DFT-r2SCAN gives C at the coincidence interface of Ru(0001) with bcc Ta(110) (most stable site, one solute atom per 0.76 nm², matched at 6:5 surface cells, rotated by 19.5°, Ta strained by 0.2% and -1.8%) (remark: an idealized interface, with no sites tried inside the Ta) a d_min(C-Ta) at the C solute of 2.03 Å, a d_min(C-Ru) at the C solute of 2.46 Å, a q_Bader of the C solute of -1.81 e and a Voronoi atomic volume of segregated C of 10.4 Å^3.